Simulation summary

Sc3Pd2CuAl3 (P-62m, no. 189); DFT (r2SCAN); Drude plasma frequency: 4.11 eV; root-mean-square Fermi velocity: 4.68 ×10⁵ m/s; ρλ: 15.1 ×10⁻¹⁶ Ω m²; lowest plasma frequency ω_p: 3.13 eV; maximum Drude plasma frequency: 5.57 eV; product of resistivity and electron mean free path along the most favourable axis: 9.66 ×10⁻¹⁶ Ω m²
Ti6Pd5Sn (Cmmm, no. 65); DFT (r2SCAN); Drude plasma frequency: 3.74 eV; root-mean-square Fermi velocity: 3.09 ×10⁵ m/s; ρλ: 11.8 ×10⁻¹⁶ Ω m²; lowest plasma frequency ω_p: 3.33 eV; maximum Drude plasma frequency: 4.00 eV; product of resistivity and electron mean free path along the most favourable axis: 10.7 ×10⁻¹⁶ Ω m²
V3Mo2Cr (Cmmm, no. 65); DFT (r2SCAN); Drude plasma frequency: 4.54 eV; root-mean-square Fermi velocity: 3.72 ×10⁵ m/s; ρλ: 9.75 ×10⁻¹⁶ Ω m²; lowest plasma frequency ω_p: 3.87 eV; maximum Drude plasma frequency: 4.98 eV; product of resistivity and electron mean free path along the most favourable axis: 8.32 ×10⁻¹⁶ Ω m²
Sc2HfZn2 (Cmcm, no. 63); DFT (r2SCAN); Drude plasma frequency: 2.82 eV; root-mean-square Fermi velocity: 2.40 ×10⁵ m/s; ρλ: 16.8 ×10⁻¹⁶ Ω m²; lowest plasma frequency ω_p: 1.77 eV; maximum Drude plasma frequency: 3.37 eV; product of resistivity and electron mean free path along the most favourable axis: 12.4 ×10⁻¹⁶ Ω m²
SrRh2InSn (P4/nmm, no. 129); DFT (r2SCAN); Drude plasma frequency: 4.00 eV; root-mean-square Fermi velocity: 5.50 ×10⁵ m/s; ρλ: 18.0 ×10⁻¹⁶ Ω m²; lowest plasma frequency ω_p: 3.68 eV; maximum Drude plasma frequency: 4.15 eV; product of resistivity and electron mean free path along the most favourable axis: 15.9 ×10⁻¹⁶ Ω m²
Ni2MnAl (Fm-3m); DFT (r2SCAN); Drude plasma frequency: 6.84 eV; root-mean-square Fermi velocity: 5.14 ×10⁵ m/s; ρλ: 7.14 ×10⁻¹⁶ Ω m²; charge-current spin polarization P_j: 61 %
Nb2FeB2 (Immm, no. 71); DFT (r2SCAN); Drude plasma frequency: 4.17 eV; root-mean-square Fermi velocity: 4.77 ×10⁵ m/s; ρλ: 14.1 ×10⁻¹⁶ Ω m²; lowest plasma frequency ω_p: 4.01 eV; maximum Drude plasma frequency: 4.42 eV; product of resistivity and electron mean free path along the most favourable axis: 12.6 ×10⁻¹⁶ Ω m²
SrMg11Cu (C2/m, no. 12); DFT (r2SCAN); Drude plasma frequency: 4.79 eV; root-mean-square Fermi velocity: 6.59 ×10⁵ m/s; ρλ: 15.4 ×10⁻¹⁶ Ω m²; lowest plasma frequency ω_p: 4.52 eV; maximum Drude plasma frequency: 5.24 eV; product of resistivity and electron mean free path along the most favourable axis: 13.7 ×10⁻¹⁶ Ω m²
Ca2Au2Bi (P4/mbm, no. 127); r²SCAN+rVV10; Drude plasma frequency: 5.05 eV; root-mean-square Fermi velocity: 8.90 ×10⁵ m/s; ρλ: 18.1 ×10⁻¹⁶ Ω m²; lowest plasma frequency ω_p: 4.22 eV; maximum Drude plasma frequency: 6.38 eV; product of resistivity and electron mean free path along the most favourable axis: 12.5 ×10⁻¹⁶ Ω m²
AcCoC2 (Amm2, no. 38); DFT (r2SCAN); Drude plasma frequency: 1.26 eV; root-mean-square Fermi velocity: 1.71 ×10⁵ m/s; ρλ: 56.6 ×10⁻¹⁶ Ω m²; lowest plasma frequency ω_p: 1.21 eV; maximum Drude plasma frequency: 1.31 eV; product of resistivity and electron mean free path along the most favourable axis: 53.3 ×10⁻¹⁶ Ω m²
MnAu5 (P4/mmm, no. 123); DFT (r2SCAN); Drude plasma frequency: 7.28 eV; root-mean-square Fermi velocity: 10.7 ×10⁵ m/s; ρλ: 10.5 ×10⁻¹⁶ Ω m²; lowest plasma frequency ω_p: 7.11 eV; maximum Drude plasma frequency: 7.60 eV; product of resistivity and electron mean free path along the most favourable axis: 10.4 ×10⁻¹⁶ Ω m²
Sc4PS3 (Pm-3m, no. 221); DFT (r2SCAN); Drude plasma frequency: 5.54 eV; root-mean-square Fermi velocity: 6.87 ×10⁵ m/s; ρλ: 11.3 ×10⁻¹⁶ Ω m²
PdAuTe4 (P2/m); r²SCAN+rVV10; Drude plasma frequency: 4.76 eV; root-mean-square Fermi velocity: 6.76 ×10⁵ m/s; ρλ: 15.9 ×10⁻¹⁶ Ω m²; lowest plasma frequency ω_p: 4.40 eV; maximum Drude plasma frequency: 5.11 eV; product of resistivity and electron mean free path along the most favourable axis: 14.3 ×10⁻¹⁶ Ω m²
Zr3N2 (R-3c, no. 167); DFT (r2SCAN); Drude plasma frequency: 3.06 eV; root-mean-square Fermi velocity: 3.76 ×10⁵ m/s; ρλ: 21.1 ×10⁻¹⁶ Ω m²; lowest plasma frequency ω_p: 2.68 eV; maximum Drude plasma frequency: 3.71 eV; product of resistivity and electron mean free path along the most favourable axis: 15.1 ×10⁻¹⁶ Ω m²
Ti2CrB2 (P4/mbm, no. 127); DFT (r2SCAN); Drude plasma frequency: 2.74 eV; root-mean-square Fermi velocity: 2.74 ×10⁵ m/s; ρλ: 19.6 ×10⁻¹⁶ Ω m²; lowest plasma frequency ω_p: 2.50 eV; maximum Drude plasma frequency: 2.85 eV; product of resistivity and electron mean free path along the most favourable axis: 17.4 ×10⁻¹⁶ Ω m²
CaCu6Ga2 (P4/mmm, no. 123); DFT (r2SCAN); Drude plasma frequency: 6.05 eV; root-mean-square Fermi velocity: 7.80 ×10⁵ m/s; ρλ: 10.8 ×10⁻¹⁶ Ω m²; lowest plasma frequency ω_p: 5.21 eV; maximum Drude plasma frequency: 6.43 eV; product of resistivity and electron mean free path along the most favourable axis: 9.46 ×10⁻¹⁶ Ω m²
CaIrGaAl3 (Pmma); DFT (r2SCAN); Drude plasma frequency: 3.99 eV; root-mean-square Fermi velocity: 6.60 ×10⁵ m/s; ρλ: 21.7 ×10⁻¹⁶ Ω m²; lowest plasma frequency ω_p: 3.15 eV; maximum Drude plasma frequency: 4.72 eV; product of resistivity and electron mean free path along the most favourable axis: 16.4 ×10⁻¹⁶ Ω m²
Mn2Ir (Pnma, no. 62); DFT (r2SCAN); Drude plasma frequency: 2.94 eV; root-mean-square Fermi velocity: 2.64 ×10⁵ m/s; ρλ: 16.8 ×10⁻¹⁶ Ω m²; lowest plasma frequency ω_p: 2.30 eV; maximum Drude plasma frequency: 3.75 eV; product of resistivity and electron mean free path along the most favourable axis: 11.2 ×10⁻¹⁶ Ω m²
Sc4Pd2ZnIn (R-3m, no. 166); DFT (r2SCAN); Drude plasma frequency: 4.71 eV; root-mean-square Fermi velocity: 5.14 ×10⁵ m/s; ρλ: 11.7 ×10⁻¹⁶ Ω m²; lowest plasma frequency ω_p: 4.70 eV; maximum Drude plasma frequency: 4.75 eV; product of resistivity and electron mean free path along the most favourable axis: 11.4 ×10⁻¹⁶ Ω m²
HfTa3C2 (P-3m1, no. 164); DFT (r2SCAN); Drude plasma frequency: 3.03 eV; root-mean-square Fermi velocity: 3.66 ×10⁵ m/s; ρλ: 22.3 ×10⁻¹⁶ Ω m²; lowest plasma frequency ω_p: 2.83 eV; maximum Drude plasma frequency: 3.38 eV; product of resistivity and electron mean free path along the most favourable axis: 17.9 ×10⁻¹⁶ Ω m²
La3Fe2Si4 (C2/m, no. 12); DFT (r2SCAN); Drude plasma frequency: 1.82 eV; root-mean-square Fermi velocity: 2.57 ×10⁵ m/s; ρλ: 41.1 ×10⁻¹⁶ Ω m²; lowest plasma frequency ω_p: 1.19 eV; maximum Drude plasma frequency: 2.55 eV; product of resistivity and electron mean free path along the most favourable axis: 21.7 ×10⁻¹⁶ Ω m²
Ba2Ir3AuSn4 (P-4m2, no. 115); DFT (r2SCAN); Drude plasma frequency: 3.55 eV; root-mean-square Fermi velocity: 4.17 ×10⁵ m/s; ρλ: 17.7 ×10⁻¹⁶ Ω m²; lowest plasma frequency ω_p: 1.80 eV; maximum Drude plasma frequency: 4.15 eV; product of resistivity and electron mean free path along the most favourable axis: 13.1 ×10⁻¹⁶ Ω m²
La2Mg6Si3 (P-62m, no. 189); DFT (r2SCAN); Drude plasma frequency: 1.35 eV; root-mean-square Fermi velocity: 3.42 ×10⁵ m/s; ρλ: 99.9 ×10⁻¹⁶ Ω m²; lowest plasma frequency ω_p: 1.27 eV; maximum Drude plasma frequency: 1.51 eV; product of resistivity and electron mean free path along the most favourable axis: 84.1 ×10⁻¹⁶ Ω m²
La2Y4Sn3O2 (I4/mmm); DFT (r2SCAN); Drude plasma frequency: 1.94 eV; root-mean-square Fermi velocity: 2.92 ×10⁵ m/s; ρλ: 40.9 ×10⁻¹⁶ Ω m²; lowest plasma frequency ω_p: 1.42 eV; maximum Drude plasma frequency: 2.16 eV; product of resistivity and electron mean free path along the most favourable axis: 34.2 ×10⁻¹⁶ Ω m²
SrRh4P2 (P42/mnm); DFT (r2SCAN); Drude plasma frequency: 4.16 eV; root-mean-square Fermi velocity: 4.75 ×10⁵ m/s; ρλ: 13.8 ×10⁻¹⁶ Ω m²; lowest plasma frequency ω_p: 3.07 eV; maximum Drude plasma frequency: 5.75 eV; product of resistivity and electron mean free path along the most favourable axis: 7.33 ×10⁻¹⁶ Ω m²
Ba2Pd2Zn15 (R-3m, no. 166); DFT (r2SCAN); Drude plasma frequency: 3.61 eV; root-mean-square Fermi velocity: 5.35 ×10⁵ m/s; ρλ: 21.9 ×10⁻¹⁶ Ω m²; lowest plasma frequency ω_p: 2.97 eV; maximum Drude plasma frequency: 4.64 eV; product of resistivity and electron mean free path along the most favourable axis: 14.4 ×10⁻¹⁶ Ω m²
Mn8Co2C (Pmmm, no. 47); DFT (r2SCAN); Drude plasma frequency: 2.10 eV; root-mean-square Fermi velocity: 1.84 ×10⁵ m/s; ρλ: 23.5 ×10⁻¹⁶ Ω m²; lowest plasma frequency ω_p: 1.00 eV; maximum Drude plasma frequency: 2.51 eV; product of resistivity and electron mean free path along the most favourable axis: 17.1 ×10⁻¹⁶ Ω m²
Ba2ZnGa4Ge3 (P-4m2); DFT (r2SCAN); Drude plasma frequency: 4.70 eV; root-mean-square Fermi velocity: 8.54 ×10⁵ m/s; ρλ: 20.8 ×10⁻¹⁶ Ω m²; lowest plasma frequency ω_p: 1.26 eV; maximum Drude plasma frequency: 5.69 eV; product of resistivity and electron mean free path along the most favourable axis: 14.4 ×10⁻¹⁶ Ω m²
Hf5ZnSn3 (P6_3/mcm, no. 193); DFT (r2SCAN); Drude plasma frequency: 2.86 eV; root-mean-square Fermi velocity: 3.25 ×10⁵ m/s; ρλ: 21.0 ×10⁻¹⁶ Ω m²; lowest plasma frequency ω_p: 2.06 eV; maximum Drude plasma frequency: 4.00 eV; product of resistivity and electron mean free path along the most favourable axis: 11.4 ×10⁻¹⁶ Ω m²
V2CrGa2 (C2/m, no. 12); DFT (r2SCAN); Drude plasma frequency: 1.70 eV; root-mean-square Fermi velocity: 1.94 ×10⁵ m/s; ρλ: 36.1 ×10⁻¹⁶ Ω m²; lowest plasma frequency ω_p: 1.42 eV; maximum Drude plasma frequency: 1.93 eV; product of resistivity and electron mean free path along the most favourable axis: 29.6 ×10⁻¹⁶ Ω m²
CrRh2Ir (Ama2, no. 40); DFT (r2SCAN); Drude plasma frequency: 4.28 eV; root-mean-square Fermi velocity: 3.22 ×10⁵ m/s; ρλ: 9.28 ×10⁻¹⁶ Ω m²; lowest plasma frequency ω_p: 3.21 eV; maximum Drude plasma frequency: 4.76 eV; product of resistivity and electron mean free path along the most favourable axis: 7.71 ×10⁻¹⁶ Ω m²
Sn3Bi2Sb6 (R-3m, no. 166); r²SCAN+rVV10; Drude plasma frequency: 2.85 eV; root-mean-square Fermi velocity: 6.93 ×10⁵ m/s; ρλ: 46.3 ×10⁻¹⁶ Ω m²; lowest plasma frequency ω_p: 2.52 eV; maximum Drude plasma frequency: 3.00 eV; product of resistivity and electron mean free path along the most favourable axis: 43.4 ×10⁻¹⁶ Ω m²